Computed values

Au2CdZn [P4/mmm] by LAK → N(E) within ~0.2 eV of EF 0.229 states/eV per atom
CdTaN2 [P4/mmm, #123] by r2SCAN meta-GGA → N(E) within ~0.2 eV of EF 0.243 states/eV per atom, avg. Fermi velocity vF 6.948 10⁵ m/s, Drude plasma energy ħω_p averaged over directions 5.532 eV, Drude ħω_p (ab-plane component) 5.983 eV, Drude ħω_p (c-axis component) 4.497 eV, directionally averaged resistivity–mean free path product 12.50 10⁻¹⁶ Ω m²
TiTaAlC [P63mc] by r2SCAN meta-GGA → N(E) within ~0.2 eV of EF 0.340 states/eV per atom
Sc3Sn [P63/mmc, #194] by SCAN → N(E) within ~0.2 eV of EF 1.663 states/eV per atom
MgLa2Y [I-4m2, #119] by HSE06 hybrid DFT (remark: doubtful: the average over energy may be far from the value at the Fermi level itself, and can even change the other way) → N(E) within ~0.2 eV of EF 1.178 states/eV per atom
La4Cd3Ga [R-3m, #166], same cell size and shape as La4Zn3Ga by r2SCAN+SOC → N(E) within ~0.2 eV of EF 1.128 states/eV per atom
CaGeN [P4/nmm, #129], +2% strain applied along the [001] axis by SCAN → N(E) within ~0.2 eV of EF 0.164 states/eV per atom
V2Al [Cmcm], +3% biaxial strain in the (010) plane by GGA-PBEsol → N(E) within ~0.2 eV of EF 1.034 states/eV per atom, strain energy per atom 13.15 meV/atom, mean in-plane stress (negative in compression) 5.000 GPa